DFT results

Os-Al compound Os₂Al₃ (space group I4/mmm), isolated 0.67 nm thick (101) slab, atomic layers: 11, termination: Al on both faces, as-cut spacing to next Al layer: 0.59 Å, temperature: 300 K, transport direction: [010]; PBEsol on rescaled r²SCAN geometries (remark: not checked against measurements); Sharvin conductance per unit width 5.27 G₀/nm; Sharvin conductance per unit cross section G_Sh/A 0.612 ×10¹⁵ S/m²; Sharvin conductance per unit area relative to the bulk value 1.10; conductivity normalised by its bulk value at the same constant τ 0.589
TiSi₂ (titanium silicide) (space group Fddd), isolated 0.62 nm thick (010) slab, a < b < c, 9 atomic layers thick, both surfaces Si-terminated and cut 0.72 Å above the next Ti layer, ordered H adlayer of 4.9 atoms/nm² on the top surface, transport along [100] at 300 K; RPBE on rescaled r²SCAN geometries (remark: not checked against measurements); Sharvin conductance per unit width 2.61 G₀/nm; Sharvin conductance per unit cross section G_Sh/A 0.325 ×10¹⁵ S/m²; Sharvin conductance per unit area relative to the bulk value 0.491; conductivity normalised by its bulk value at the same constant τ 0.267; ballistic conductance normalized to the clean-film value in the same crystallographic direction 0.657
Al-Ir compound Al₃Ir (space group P6₃/mmc), isolated 0.21 nm thick (112̄0) slab, 1 atom thick, at 300 K, current in the [0001] direction; PBEsol + non-self-consistent spin-orbit coupling on rescaled r²SCAN geometries (remark: not checked against measurements; partly reconstructed from the ideal cut); G_ball/W (ΔE_F = -0.2 eV) 1.83 G₀/nm; G_ball/W (ΔE_F = -0.1 eV) 2.56 G₀/nm; G_ball/W (ΔE_F = +0.1 eV) 1.74 G₀/nm; G_ball/W (ΔE_F = +0.2 eV) 1.78 G₀/nm
NbAs (niobium arsenide) (space group I4₁md), isolated 0.69 nm thick (100) slab, 4 atomic planes, ordered array of 2.4 N adatoms per nm² on the upper surface, at 300 K, current flow in the [010] direction; DFT-r2SCAN (remark: not checked against measurements; magnetic here, unlike the bulk, perhaps spuriously; functionals differ widely on its moments); Sharvin conductance per unit width 1.88 G₀/nm; Sharvin conductance per unit cross section G_Sh/A 0.210 ×10¹⁵ S/m²; Sharvin conductance per unit area relative to the bulk value 4.16; conductivity normalised by its bulk value at the same constant τ 1.46; majority-spin fraction of the ballistic conductance 28 %
Ru₂Si (ruthenium silicide) (space group Pnma), isolated 0.8 nm thick (010) slab, number of atomic layers: 4, T: 300 K, transport axis: [001]; DFT-r2SCAN (remark: not checked against measurements); Sharvin conductance per unit width 2.74 G₀/nm; Sharvin conductance per unit cross section G_Sh/A 0.265 ×10¹⁵ S/m²; Sharvin conductance per unit area relative to the bulk value 0.489; conductivity normalised by its bulk value at the same constant τ 0.326
TaC (tantalum carbide) (space group Fm3̄m), isolated 1.74 nm thick (110) slab, number of atomic layers: 11, T: 300 K, transport axis: [11̄0]; DFT-r2SCAN (remark: not checked against measurements); G_ball/W (ΔE_F = -0.2 eV) 15.6 G₀/nm; G_ball/W (ΔE_F = -0.1 eV) 15.7 G₀/nm; G_ball/W (ΔE_F = +0.1 eV) 15.3 G₀/nm; G_ball/W (ΔE_F = +0.2 eV) 14.4 G₀/nm
Al3Hf (space group I4/mmm), free-standing 0.45 nm thick (101) film, D022 structure, 5 atomic layers, both faces Al-terminated and cut 0.90 Å above the next Al layer, 300 K, current along [1-1-1]; PBEsol + non-self-consistent spin-orbit coupling on rescaled r²SCAN geometries (remark: not checked against measurements); G_ball/W (ΔE_F = -0.2 eV) 2.89 G₀/nm; G_ball/W (ΔE_F = -0.1 eV) 2.95 G₀/nm; G_ball/W (ΔE_F = +0.1 eV) 5.21 G₀/nm; G_ball/W (ΔE_F = +0.2 eV) 5.55 G₀/nm
Cu-Al compound CuAl₂ (space group I4/mcm), isolated 1.1 nm thick (100) slab, 11 atomic planes, both surfaces truncated at the Al plane 1.09 Å above the next Al plane, ordered array of 3.5 Cl adatoms per nm² on the upper surface, current in the [001] direction at 300 K; PBEsol on rescaled r²SCAN geometries (remark: not checked against measurements; partly reconstructed from the ideal cut); Sharvin conductance per unit width 12.3 G₀/nm; Sharvin conductance per unit cross section G_Sh/A 0.867 ×10¹⁵ S/m²; Sharvin conductance per unit area relative to the bulk value 0.758; conductivity normalised by its bulk value at the same constant τ 0.597; ballistic conductance normalized to the clean-film value in the same crystallographic direction 0.856